Calculated properties

With HSE06-D3(BJ) on r2SCAN+rVV10 geometries, we obtain for a parallel bilayer of BN in Ab Ab stacking (under -1% biaxial strain, stacking listed bottom to top, anions in uppercase) (remark: not checked against measurements; sensitive to the layer spacing, which this method didn't relax) an energy relative to Ab Bc stacking of 21.62 meV per unit cell.